Computed values

Compound, Space group, Case, Method, Remark, Result
W2SO5, "P4mm, no. 99", "+1.2% shear, axes [001] and [110]", GGA-PBEsol, doubtful: it relaxed to a cell whose proportions differ from the given one's by over 8%, calculated minimum direct band gap 0.576 eV
C16H8N2, P-1, at 1 GPa, r2SCANh, -, calculated minimum direct band gap 2.112 eV
C8H9N3O2Se2, "P-1, no. 2", -, r²SCAN, -, calculated minimum direct band gap 2.583 eV
Rb3SbF6, R3, -1% biaxial strain in the (0001) plane, mBJ, -, calculated minimum direct band gap 6.011 eV
BaLaPSe, "R3m, no. 160", cell parameters taken from SrLaPSe, HSE, -, calculated minimum direct band gap 1.425 eV; directionally averaged hole effective mass (harmonic mean) 0.597 m_e
In2Se5, "Cc, no. 9", -3% strain applied along the [100] axis, r2SCANh, -, calculated minimum direct band gap 2.170 eV
Ca4SbBr5, "C2/m, no. 12", "under uniaxial strain of +3% in the [010] direction, other dimensions fixed", HISS, -, calculated minimum direct band gap 2.682 eV
antifluorite potassium oxide, -, -, r2SCAN+D4, -, calculated minimum direct band gap 2.801 eV
TiSnSe4O12, "P-1, no. 2", -, sX-LDA, -, calculated minimum direct band gap 4.285 eV
Ca5P8, "C2/m, no. 12", -, HSE, -, calculated minimum direct band gap 1.947 eV; directionally averaged hole effective mass (harmonic mean) 0.644 m_e
CaTiPb2O6, "F-43m, no. 216", -, HSEsol+SOC, -, calculated minimum direct band gap 3.525 eV; median optical transition energy 7.348 eV
Rb2MgCdF6, "Fm-3m, no. 225", -, HSE, -, calculated minimum direct band gap 7.255 eV
lithium hexahydridoplatinate(IV), "Fm-3m, no. 225", +2% strain applied along the [110] axis, HSE, -, calculated minimum direct band gap 5.545 eV; E(ε) − E(0) 0.473 meV per atom; uniaxial normal stress (compression negative) 1.161 GPa
sulfur dioxide, "Aea2, no. 41", at p = 1 GPa, HSE06+D3, -, calculated minimum direct band gap 5.077 eV; directionally averaged hole effective mass (harmonic mean) 1.760 m_e
Cs2PtBi2, "Cmcm, no. 63", -, HSE, -, calculated minimum direct band gap 1.037 eV; directionally averaged hole effective mass (harmonic mean) 1.489 m_e
Mg4In2AsPN8, Pm, -, mBEEF, -, calculated minimum direct band gap 2.307 eV